DFT results

As2Se2S (C2/m) was studied in HSE06 hybrid DFT, where its computed direct band gap equals 1.19 eV.